Relaxed structures from a DFT study of the ligand transfer Cl* + Zn(C2H5)2 → C2H5* + ZnCl(C2H5), which hands C2H5 to a top La atom (originally bonded to 8 Cl) on LaCl3(10-10)

They can include metastable forms and reference structures, such as a clean host or a free molecule. Learned potentials proposed many of the starting structures, and made any amorphous part.

A slab (72 Cl and 24 La atoms), relaxed in r2SCAN+rVV10 with the first 24 atoms held:
96
Lattice="14.9225 0 0 7.4612 13.1115 0 0 0 30" pbc="T T F"
Cl 4.605 1.092 6.001
Cl 12.065 1.092 6
Cl 4.604 5.463 6
Cl 12.065 5.463 6
Cl 12.065 9.834 6
Cl 19.526 9.833 6
Cl 1.692 1.092 7.38
Cl 9.152 1.092 7.381
Cl 9.153 5.463 7.381
Cl 16.614 5.463 7.381
Cl 9.153 9.833 7.381
Cl 16.614 9.833 7.381
La 3.735 3.277 7.649
La 11.196 3.277 7.649
La 11.196 7.648 7.649
La 18.657 7.647 7.649
La 11.196 12.018 7.649
La 18.657 12.018 7.649
Cl 6.613 3.278 7.957
Cl 14.074 3.277 7.956
Cl 6.613 7.648 7.957
Cl 14.074 7.648 7.956
Cl 14.074 12.018 7.957
Cl 21.535 12.018 7.956
Cl 4.498 1.092 9.485
Cl 11.962 1.092 9.484
Cl 4.497 5.462 9.485
Cl 11.959 5.463 9.484
Cl 11.959 9.834 9.485
Cl 19.42 9.832 9.485
La 7.427 1.091 9.769
La 14.889 1.093 9.769
La 7.428 5.462 9.769
La 14.89 5.463 9.769
La 7.427 9.833 9.769
La 14.89 9.833 9.769
Cl 1.937 3.277 9.97
Cl 9.395 3.277 9.969
Cl 9.396 7.647 9.968
Cl 16.859 7.649 9.969
Cl 9.397 12.018 9.97
Cl 16.857 12.018 9.97
Cl 6.287 3.277 11.387
Cl 13.749 3.277 11.385
Cl 6.287 7.646 11.385
Cl 13.749 7.647 11.385
Cl 13.747 12.017 11.385
Cl 21.21 12.019 11.386
Cl 1.172 1.094 12.471
Cl 8.634 1.093 12.47
Cl 8.634 5.464 12.47
Cl 16.094 5.463 12.471
Cl 8.633 9.836 12.47
Cl 16.094 9.835 12.47
Cl 5.525 1.094 13.886
Cl 12.983 1.093 13.882
Cl 5.524 5.463 13.885
Cl 12.985 5.462 13.884
Cl 12.984 9.833 13.884
Cl 20.446 9.834 13.882
La 7.494 3.279 14.085
La 14.952 3.277 14.087
La 7.493 7.649 14.083
La 14.953 7.648 14.084
La 7.491 12.02 14.085
La 14.952 12.019 14.085
Cl 2.959 3.278 14.37
Cl 10.424 3.278 14.369
Cl 10.424 7.649 14.369
Cl 17.885 7.648 14.368
Cl 10.42 12.022 14.372
Cl 17.882 12.018 14.371
Cl 0.846 1.091 15.9
Cl 8.309 1.092 15.899
Cl 8.309 5.466 15.896
Cl 15.77 5.463 15.898
Cl 8.311 9.834 15.896
Cl 15.769 9.833 15.896
La 3.725 1.095 16.207
La 11.187 1.092 16.203
La 3.723 5.462 16.203
La 11.186 5.464 16.206
La 11.188 9.834 16.204
La 18.646 9.833 16.203
Cl 5.77 3.279 16.474
Cl 13.228 3.278 16.479
Cl 5.768 7.649 16.476
Cl 13.231 7.648 16.475
Cl 13.23 12.02 16.477
Cl 20.689 12.017 16.475
Cl 10.311 3.277 17.849
Cl 2.852 3.279 17.853
Cl 17.773 7.649 17.851
Cl 10.317 7.651 17.851
Cl 10.311 12.019 17.851
Cl 17.781 12.018 17.85

A slab (4 C, 72 Cl, 10 H, 24 La and 1 Zn atoms), relaxed in r2SCAN+rVV10 with the first 24 atoms held:
111
Lattice="14.9225 0 0 7.4612 13.1115 0 0 0 30" pbc="T T F"
Cl 4.605 1.092 6.001
Cl 12.065 1.092 6
Cl 4.604 5.463 6
Cl 12.065 5.463 6
Cl 12.065 9.834 6
Cl 19.526 9.833 6
Cl 1.692 1.092 7.38
Cl 9.152 1.092 7.381
Cl 9.153 5.463 7.381
Cl 16.614 5.463 7.381
Cl 9.153 9.833 7.381
Cl 16.614 9.833 7.381
La 3.735 3.277 7.649
La 11.196 3.277 7.649
La 11.196 7.648 7.649
La 18.657 7.647 7.649
La 11.196 12.018 7.649
La 18.657 12.018 7.649
Cl 6.613 3.278 7.957
Cl 14.074 3.277 7.956
Cl 6.613 7.648 7.957
Cl 14.074 7.648 7.956
Cl 14.074 12.018 7.957
Cl 21.535 12.018 7.956
Cl 4.499 1.09 9.486
Cl 11.958 1.093 9.482
Cl 4.498 5.461 9.485
Cl 11.959 5.465 9.485
Cl 11.96 9.835 9.485
Cl 19.419 9.832 9.483
La 7.431 1.089 9.775
La 14.886 1.094 9.764
La 7.428 5.46 9.77
La 14.889 5.466 9.77
La 7.425 9.831 9.764
La 14.892 9.836 9.774
Cl 1.933 3.278 9.968
Cl 9.398 3.276 9.97
Cl 9.394 7.647 9.968
Cl 16.859 7.649 9.97
Cl 9.391 12.018 9.968
Cl 16.862 12.018 9.97
Cl 6.292 3.27 11.387
Cl 13.741 3.278 11.382
Cl 6.28 7.647 11.382
Cl 13.754 7.655 11.387
Cl 13.761 12.018 11.395
Cl 21.194 12.018 11.38
Cl 1.164 1.095 12.458
Cl 8.649 1.087 12.48
Cl 8.635 5.462 12.468
Cl 16.097 5.463 12.468
Cl 8.626 9.831 12.458
Cl 16.111 9.838 12.48
Cl 5.54 1.085 13.893
Cl 12.975 1.098 13.908
Cl 5.521 5.45 13.875
Cl 12.982 5.476 13.875
Cl 13.001 9.841 13.892
Cl 20.436 9.827 13.909
La 7.5 3.275 14.09
La 14.939 3.281 14.08
La 7.477 7.645 14.079
La 14.962 7.651 14.09
La 7.491 12.018 14.052
La 14.981 12.018 14.108
Cl 2.955 3.263 14.358
Cl 10.428 3.278 14.388
Cl 17.89 7.648 14.39
Cl 10.417 7.662 14.358
Cl 10.424 12.019 14.353
Cl 17.893 12.018 14.443
Cl 0.84 1.085 15.871
Cl 8.315 1.109 15.918
Cl 8.299 5.473 15.888
Cl 15.761 5.452 15.888
Cl 8.302 9.841 15.87
Cl 15.777 9.817 15.919
La 3.719 1.086 16.197
La 3.717 5.44 16.195
La 11.179 5.486 16.195
La 11.181 9.839 16.196
La 11.2 1.13 16.277
La 18.663 9.796 16.282
Cl 5.761 3.273 16.479
Cl 13.227 3.312 16.482
Cl 5.766 7.613 16.483
Cl 13.223 7.652 16.478
Cl 13.224 12.018 16.49
Cl 20.689 12.018 16.453
Cl 2.831 3.25 17.845
Cl 10.293 7.674 17.845
Cl 10.281 12.019 17.843
Cl 10.279 3.351 17.857
Cl 17.738 7.574 17.858
Cl 17.66 12.02 17.867
H 14.862 0.944 18.608
H 12.338 1.428 18.597
H 19.774 9.474 18.621
H 7.378 9.94 18.579
Zn 20.076 12.011 19.213
C 12.821 0.831 19.394
C 20.275 10.081 19.398
C 14.288 1.267 19.48
C 6.819 9.639 19.468
H 14.397 2.353 19.554
H 6.925 8.554 19.564
H 12.273 1.16 20.284
H 19.741 9.766 20.302
H 7.321 10.094 20.325
H 14.77 0.829 20.357

A slab (4 C, 72 Cl, 10 H, 24 La and 1 Zn atoms), relaxed in r2SCAN+rVV10 with the first 24 atoms held:
111
Lattice="14.9225 0 0 7.4612 13.1115 0 0 0 30" pbc="T T F"
Cl 4.605 1.092 6.001
Cl 12.065 1.092 6
Cl 4.604 5.463 6
Cl 12.065 5.463 6
Cl 12.065 9.834 6
Cl 19.526 9.833 6
Cl 1.692 1.092 7.38
Cl 9.152 1.092 7.381
Cl 9.153 5.463 7.381
Cl 16.614 5.463 7.381
Cl 9.153 9.833 7.381
Cl 16.614 9.833 7.381
La 3.735 3.277 7.649
La 11.196 3.277 7.649
La 11.196 7.648 7.649
La 18.657 7.647 7.649
La 11.196 12.018 7.649
La 18.657 12.018 7.649
Cl 6.613 3.278 7.957
Cl 14.074 3.277 7.956
Cl 6.613 7.648 7.957
Cl 14.074 7.648 7.956
Cl 14.074 12.018 7.957
Cl 21.535 12.018 7.956
Cl 4.499 1.09 9.485
Cl 11.958 1.093 9.481
Cl 4.498 5.459 9.484
Cl 11.959 5.464 9.485
Cl 11.959 9.837 9.485
Cl 19.419 9.832 9.484
La 7.432 1.09 9.776
La 14.886 1.094 9.766
La 7.429 5.457 9.769
La 14.887 5.463 9.769
La 7.424 9.833 9.763
La 14.893 9.839 9.773
Cl 1.932 3.276 9.97
Cl 9.399 3.275 9.97
Cl 9.394 7.648 9.968
Cl 16.858 7.648 9.97
Cl 9.39 12.021 9.97
Cl 16.863 12.02 9.97
Cl 6.295 3.268 11.389
Cl 13.736 3.271 11.386
Cl 6.281 7.641 11.375
Cl 13.752 7.658 11.381
Cl 13.764 12.022 11.395
Cl 21.19 12.026 11.383
Cl 1.151 1.094 12.473
Cl 8.649 1.091 12.485
Cl 8.637 5.457 12.469
Cl 16.09 5.455 12.466
Cl 8.622 9.838 12.453
Cl 16.11 9.84 12.478
Cl 5.541 1.086 13.902
Cl 5.518 5.443 13.872
Cl 12.974 5.481 13.859
Cl 12.996 9.85 13.884
Cl 20.428 9.816 13.873
Cl 12.966 1.099 13.95
La 7.504 3.273 14.098
La 14.928 3.281 14.088
La 7.474 7.645 14.067
La 14.953 7.649 14.076
La 7.476 12.015 14.058
La 14.985 12.022 14.111
Cl 10.414 7.673 14.342
Cl 2.945 3.254 14.365
Cl 10.424 3.27 14.409
Cl 17.884 7.631 14.367
Cl 10.414 12.031 14.359
Cl 17.888 12.033 14.448
Cl 0.814 1.081 15.914
Cl 8.32 1.109 15.94
Cl 8.289 5.487 15.884
Cl 15.761 5.458 15.883
Cl 8.302 9.836 15.862
Cl 15.764 9.803 15.905
La 3.711 1.086 16.201
La 3.717 5.438 16.191
La 11.167 5.506 16.18
La 11.181 9.845 16.187
La 18.647 9.779 16.236
La 11.206 1.14 16.34
Cl 20.676 11.941 16.441
Cl 5.758 3.273 16.483
Cl 13.214 3.367 16.481
Cl 5.761 7.625 16.473
Cl 13.215 7.656 16.468
Cl 13.224 12.019 16.49
Cl 10.287 7.692 17.841
Cl 2.834 3.257 17.853
Cl 10.256 3.4 17.865
Cl 17.745 7.574 17.853
Cl 10.295 12.015 17.853
Cl 17.665 11.952 17.864
H 13.151 1.132 18.136
H 7.391 9.964 18.58
H 19.776 9.594 18.735
H 11.589 1.218 19.021
C 12.643 0.899 19.089
Zn 20.13 12.062 19.257
C 6.872 9.666 19.493
C 20.341 10.149 19.508
H 6.948 8.578 19.568
H 13.249 2.826 19.932
H 14.377 1.51 20.249
C 13.318 1.758 20.16
H 7.431 10.09 20.33
H 19.844 9.841 20.433
H 12.859 1.599 21.137

A slab (4 C, 72 Cl, 10 H, 24 La and 1 Zn atoms), relaxed in r2SCAN+rVV10 with the first 24 atoms held:
111
Lattice="14.9225 0 0 7.4612 13.1115 0 0 0 30" pbc="T T F"
Cl 4.605 1.092 6.001
Cl 12.065 1.092 6
Cl 4.604 5.463 6
Cl 12.065 5.463 6
Cl 12.065 9.834 6
Cl 19.526 9.833 6
Cl 1.692 1.092 7.38
Cl 9.152 1.092 7.381
Cl 9.153 5.463 7.381
Cl 16.614 5.463 7.381
Cl 9.153 9.833 7.381
Cl 16.614 9.833 7.381
La 3.735 3.277 7.649
La 11.196 3.277 7.649
La 11.196 7.648 7.649
La 18.657 7.647 7.649
La 11.196 12.018 7.649
La 18.657 12.018 7.649
Cl 6.613 3.278 7.957
Cl 14.074 3.277 7.956
Cl 6.613 7.648 7.957
Cl 14.074 7.648 7.956
Cl 14.074 12.018 7.957
Cl 21.535 12.018 7.956
Cl 4.499 1.088 9.485
Cl 11.957 1.092 9.482
Cl 4.498 5.458 9.487
Cl 11.959 5.468 9.486
Cl 11.96 9.836 9.484
Cl 19.418 9.833 9.481
La 7.433 1.085 9.775
La 14.884 1.09 9.766
La 7.427 5.459 9.767
La 14.889 5.468 9.767
La 7.423 9.836 9.767
La 14.894 9.839 9.776
Cl 1.93 3.275 9.97
Cl 9.399 3.274 9.969
Cl 9.39 7.652 9.971
Cl 16.861 7.652 9.97
Cl 9.39 12.018 9.971
Cl 16.865 12.017 9.97
Cl 6.298 3.257 11.38
Cl 13.734 3.278 11.374
Cl 6.27 7.653 11.378
Cl 13.76 7.668 11.384
Cl 13.766 12.016 11.398
Cl 21.187 12.016 11.388
Cl 1.147 1.083 12.465
Cl 8.654 1.075 12.486
Cl 8.633 5.462 12.458
Cl 16.097 5.468 12.46
Cl 8.603 9.841 12.472
Cl 16.115 9.847 12.49
Cl 5.512 5.423 13.83
Cl 12.974 5.501 13.839
Cl 5.54 1.071 13.896
Cl 12.961 1.101 13.912
Cl 20.422 9.832 13.945
Cl 13.003 9.85 13.904
La 7.5 3.266 14.082
La 14.927 3.285 14.057
La 7.463 7.639 14.063
La 14.965 7.66 14.091
La 7.462 12.022 14.086
La 14.988 12.017 14.125
Cl 2.946 3.236 14.334
Cl 10.403 7.687 14.343
Cl 10.42 3.276 14.373
Cl 17.881 7.656 14.388
Cl 10.399 12.015 14.367
Cl 17.893 12.014 14.494
Cl 0.82 1.107 15.897
Cl 8.317 1.107 15.937
Cl 15.75 5.441 15.864
Cl 8.292 5.475 15.864
Cl 8.272 9.825 15.908
Cl 15.784 9.823 15.953
La 3.705 5.411 16.15
La 3.709 1.082 16.194
La 11.167 5.505 16.154
La 11.166 9.842 16.199
La 11.203 1.145 16.296
La 18.672 9.777 16.334
Cl 13.206 3.371 16.431
Cl 5.745 7.527 16.431
Cl 5.757 3.267 16.464
Cl 13.215 7.655 16.472
Cl 13.212 12.018 16.499
Cl 20.695 12.057 16.491
Cl 2.836 3.244 17.841
Cl 10.261 3.399 17.837
Cl 17.71 7.499 17.842
Cl 10.288 7.674 17.843
Cl 10.272 12.019 17.854
H 5.75 9.663 18.047
Cl 17.79 12.058 17.957
H 13.296 1.236 18.209
H 19.108 9.592 18.946
C 20.196 9.739 19.038
H 11.718 1.263 19.082
C 12.808 1.339 19.188
H 13.007 2.365 19.51
H 5.614 7.628 19.493
Zn 20.457 11.586 19.567
C 5.836 8.616 19.907
H 6.921 8.697 19.998
C 13.333 0.279 20.151
H 14.413 0.404 20.281
H 5.417 8.651 20.914
H 12.886 0.424 21.139

A slab (2 C, 71 Cl, 5 H and 24 La atoms), relaxed in r2SCAN+rVV10 with the first 24 atoms held:
102
Lattice="14.9225 0 0 7.4612 13.1115 0 0 0 30" pbc="T T F"
Cl 4.605 1.092 6.001
Cl 12.065 1.092 6
Cl 4.604 5.463 6
Cl 12.065 5.463 6
Cl 12.065 9.834 6
Cl 19.526 9.833 6
Cl 1.692 1.092 7.38
Cl 9.152 1.092 7.381
Cl 9.153 5.463 7.381
Cl 16.614 5.463 7.381
Cl 9.153 9.833 7.381
Cl 16.614 9.833 7.381
La 3.735 3.277 7.649
La 11.196 3.277 7.649
La 11.196 7.648 7.649
La 18.657 7.647 7.649
La 11.196 12.018 7.649
La 18.657 12.018 7.649
Cl 6.613 3.278 7.957
Cl 14.074 3.277 7.956
Cl 6.613 7.648 7.957
Cl 14.074 7.648 7.956
Cl 14.074 12.018 7.957
Cl 21.535 12.018 7.956
Cl 4.496 1.095 9.484
Cl 11.959 1.091 9.484
Cl 4.498 5.464 9.483
Cl 11.96 5.461 9.485
Cl 11.957 9.83 9.484
Cl 19.421 9.834 9.486
La 7.425 1.094 9.765
La 14.891 1.095 9.771
La 7.429 5.463 9.769
La 14.888 5.461 9.777
La 7.431 9.833 9.768
La 14.886 9.829 9.767
Cl 1.935 3.281 9.972
Cl 9.396 3.276 9.968
Cl 9.398 7.646 9.967
Cl 16.856 7.647 9.972
Cl 9.4 12.021 9.969
Cl 16.852 12.016 9.97
Cl 6.286 3.283 11.383
Cl 13.748 3.272 11.395
Cl 6.293 7.647 11.383
Cl 13.746 7.644 11.392
Cl 13.731 12.017 11.376
Cl 21.222 12.023 11.381
Cl 1.183 1.101 12.476
Cl 8.62 1.093 12.46
Cl 8.64 5.46 12.469
Cl 16.086 5.463 12.483
Cl 8.655 9.828 12.463
Cl 16.079 9.832 12.47
Cl 5.509 1.105 13.878
Cl 13.002 1.063 13.91
Cl 5.523 5.47 13.885
Cl 12.987 5.457 13.901
Cl 12.981 9.826 13.89
Cl 20.469 9.847 13.853
La 7.498 3.281 14.084
La 14.943 3.274 14.109
La 7.504 7.645 14.082
La 14.955 7.652 14.1
La 7.522 12.017 14.073
La 14.927 12.024 14.061
Cl 17.881 12.019 14.299
Cl 10.414 3.243 14.384
Cl 2.954 3.295 14.387
Cl 10.429 7.63 14.381
Cl 17.875 7.674 14.365
Cl 10.436 12.017 14.374
Cl 0.855 1.085 15.911
Cl 8.28 1.065 15.885
Cl 8.305 5.457 15.902
Cl 15.774 5.479 15.916
Cl 8.323 9.826 15.893
Cl 15.779 9.9 15.921
La 11.172 0.955 16.231
La 3.723 1.106 16.207
La 11.182 5.41 16.213
La 3.728 5.503 16.205
La 11.187 9.816 16.211
La 18.667 9.928 16.151
Cl 5.768 3.287 16.47
Cl 13.229 3.256 16.491
Cl 5.775 7.673 16.454
Cl 13.237 7.65 16.482
Cl 13.219 12.022 16.472
Cl 20.736 11.975 16.495
Cl 17.799 7.732 17.841
C 17.842 12.082 17.815
H 16.856 12.569 17.758
Cl 10.295 3.228 17.851
Cl 2.866 3.304 17.859
Cl 10.325 7.624 17.859
Cl 10.318 12.016 17.858
H 17.554 11.085 18.197
H 11.726 0.576 18.643
C 18.684 12.734 18.919
H 19.507 12.09 19.23
H 18.104 13.01 19.803

A slab (4 C, 72 Cl, 10 H, 24 La and 1 Zn atoms), relaxed in r2SCAN+rVV10 with the first 24 atoms held:
111
Lattice="14.9225 0 0 7.4612 13.1115 0 0 0 30" pbc="T T F"
Cl 4.605 1.092 6.001
Cl 12.065 1.092 6
Cl 4.604 5.463 6
Cl 12.065 5.463 6
Cl 12.065 9.834 6
Cl 19.526 9.833 6
Cl 1.692 1.092 7.38
Cl 9.152 1.092 7.381
Cl 9.153 5.463 7.381
Cl 16.614 5.463 7.381
Cl 9.153 9.833 7.381
Cl 16.614 9.833 7.381
La 3.735 3.277 7.649
La 11.196 3.277 7.649
La 11.196 7.648 7.649
La 18.657 7.647 7.649
La 11.196 12.018 7.649
La 18.657 12.018 7.649
Cl 6.613 3.278 7.957
Cl 14.074 3.277 7.956
Cl 6.613 7.648 7.957
Cl 14.074 7.648 7.956
Cl 14.074 12.018 7.957
Cl 21.535 12.018 7.956
Cl 4.499 1.09 9.486
Cl 11.958 1.092 9.482
Cl 4.498 5.46 9.485
Cl 11.959 5.465 9.485
Cl 11.96 9.835 9.485
Cl 19.419 9.832 9.483
La 7.43 1.089 9.774
La 14.887 1.093 9.764
La 7.428 5.459 9.769
La 14.889 5.467 9.769
La 7.426 9.832 9.764
La 14.892 9.837 9.775
Cl 1.933 3.279 9.968
Cl 9.398 3.275 9.97
Cl 9.394 7.646 9.968
Cl 16.859 7.651 9.97
Cl 9.393 12.019 9.967
Cl 16.861 12.018 9.971
Cl 6.293 3.267 11.388
Cl 13.741 3.279 11.38
Cl 6.28 7.646 11.38
Cl 13.754 7.658 11.388
Cl 13.76 12.018 11.397
Cl 21.197 12.019 11.38
Cl 1.165 1.092 12.457
Cl 8.645 1.085 12.484
Cl 8.637 5.457 12.467
Cl 16.098 5.468 12.467
Cl 8.626 9.833 12.456
Cl 16.106 9.841 12.483
Cl 5.537 1.082 13.9
Cl 12.977 1.092 13.904
Cl 5.523 5.445 13.871
Cl 12.984 5.48 13.871
Cl 12.997 9.843 13.9
Cl 20.438 9.833 13.903
La 7.502 3.27 14.093
La 14.943 3.283 14.071
La 7.481 7.641 14.071
La 14.963 7.654 14.093
La 7.483 12.018 14.063
La 14.976 12.018 14.115
Cl 2.959 3.267 14.357
Cl 10.427 3.273 14.386
Cl 10.42 7.658 14.357
Cl 17.888 7.652 14.384
Cl 10.42 12.018 14.366
Cl 17.895 12.018 14.428
Cl 0.845 1.093 15.862
Cl 8.315 1.097 15.927
Cl 8.305 5.466 15.889
Cl 15.766 5.459 15.889
Cl 8.306 9.832 15.86
Cl 15.775 9.828 15.926
La 3.713 1.094 16.198
La 3.721 5.45 16.191
La 11.182 5.475 16.192
La 11.175 9.831 16.199
La 11.205 1.11 16.269
La 18.666 9.815 16.267
Cl 5.76 3.274 16.479
Cl 13.236 3.311 16.46
Cl 5.774 7.614 16.459
Cl 13.221 7.651 16.48
Cl 13.2 12.018 16.508
Cl 20.718 12.018 16.49
Cl 2.832 3.258 17.845
Cl 10.292 7.666 17.845
Cl 10.308 3.329 17.863
Cl 17.768 7.595 17.861
Cl 10.237 12.017 17.86
Cl 17.782 12.019 17.887
H 12.524 0.881 18.57
H 15.084 1.296 18.567
H 7.622 9.625 18.565
H 19.985 10.053 18.568
H 12.994 2.404 19.338
H 5.525 8.524 19.33
Zn 7.221 12.017 19.29
C 14.543 0.835 19.397
C 13.092 1.319 19.41
C 5.628 9.609 19.406
C 7.081 10.088 19.395
H 12.549 0.992 20.3
H 15.041 1.181 20.308
H 7.577 9.738 20.307
H 20.008 9.935 20.297

A slab (4 C, 72 Cl, 10 H, 24 La and 1 Zn atoms), relaxed in r2SCAN+rVV10 with the first 24 atoms held:
111
Lattice="14.9225 0 0 7.4612 13.1115 0 0 0 30" pbc="T T F"
Cl 4.605 1.092 6.001
Cl 12.065 1.092 6
Cl 4.604 5.463 6
Cl 12.065 5.463 6
Cl 12.065 9.834 6
Cl 19.526 9.833 6
Cl 1.692 1.092 7.38
Cl 9.152 1.092 7.381
Cl 9.153 5.463 7.381
Cl 16.614 5.463 7.381
Cl 9.153 9.833 7.381
Cl 16.614 9.833 7.381
La 3.735 3.277 7.649
La 11.196 3.277 7.649
La 11.196 7.648 7.649
La 18.657 7.647 7.649
La 11.196 12.018 7.649
La 18.657 12.018 7.649
Cl 6.613 3.278 7.957
Cl 14.074 3.277 7.956
Cl 6.613 7.648 7.957
Cl 14.074 7.648 7.956
Cl 14.074 12.018 7.957
Cl 21.535 12.018 7.956
Cl 4.498 1.088 9.486
Cl 11.958 1.093 9.484
Cl 4.498 5.461 9.485
Cl 11.959 5.467 9.484
Cl 11.96 9.835 9.485
Cl 19.419 9.832 9.481
La 7.431 1.087 9.773
La 14.885 1.093 9.763
La 7.426 5.462 9.769
La 14.89 5.468 9.769
La 7.424 9.831 9.766
La 14.893 9.835 9.776
Cl 1.933 3.278 9.968
Cl 9.397 3.278 9.97
Cl 9.393 7.65 9.97
Cl 16.86 7.65 9.97
Cl 9.39 12.016 9.97
Cl 16.863 12.017 9.97
Cl 6.29 3.268 11.38
Cl 13.743 3.285 11.375
Cl 6.275 7.654 11.386
Cl 13.756 7.657 11.39
Cl 13.764 12.014 11.396
Cl 21.191 12.011 11.382
Cl 1.162 1.089 12.453
Cl 8.648 1.085 12.478
Cl 8.629 5.468 12.465
Cl 16.099 5.47 12.47
Cl 8.613 9.83 12.472
Cl 16.109 9.835 12.486
Cl 5.534 1.077 13.885
Cl 12.968 1.111 13.873
Cl 5.514 5.444 13.859
Cl 12.98 5.482 13.876
Cl 13.001 9.838 13.904
Cl 20.429 9.827 13.95
La 7.491 3.276 14.078
La 14.936 3.281 14.07
La 7.468 7.643 14.088
La 14.966 7.653 14.099
La 7.479 12.021 14.058
La 14.983 12.014 14.112
Cl 2.953 3.255 14.344
Cl 10.423 3.294 14.368
Cl 10.407 7.669 14.366
Cl 17.888 7.657 14.411
Cl 10.415 12.006 14.359
Cl 17.887 12.005 14.448
Cl 0.842 1.09 15.861
Cl 8.302 1.122 15.905
Cl 15.751 5.44 15.886
Cl 8.3 5.465 15.885
Cl 8.278 9.842 15.909
Cl 15.784 9.818 15.941
La 3.72 1.081 16.188
La 11.185 1.147 16.233
La 3.707 5.421 16.182
La 11.179 5.486 16.195
La 11.171 9.839 16.203
La 18.671 9.788 16.342
Cl 20.676 12.096 16.436
Cl 5.756 3.269 16.47
Cl 13.224 3.301 16.476
Cl 5.757 7.558 16.481
Cl 13.219 7.653 16.484
Cl 13.222 12.018 16.492
Cl 2.827 3.236 17.841
Cl 10.282 12.022 17.849
Cl 10.285 3.348 17.854
Cl 17.722 7.526 17.868
Cl 10.293 7.666 17.854
Cl 17.672 12.089 17.867
H 5.704 9.788 18.134
H 14.882 0.97 18.59
H 12.345 1.332 18.742
H 19.049 9.722 18.995
C 20.107 10.024 19.08
Zn 20.152 11.972 19.257
C 12.908 0.773 19.513
C 14.361 1.255 19.507
H 14.438 2.343 19.595
H 5.734 8.083 19.927
C 5.823 9.148 20.16
H 14.92 0.82 20.338
H 6.884 9.374 20.27
H 12.407 1.075 20.439
H 5.349 9.315 21.129
